We ran HSE06 on Ta3Al (P4/mmm, tetragonal) (on the lattice of V3Al) and found that its calculated band gap E_g is 0.00 eV. Measurements on unstrained Ta3Al (phase not stated) find a band gap of 0 eV (metallic, no gap).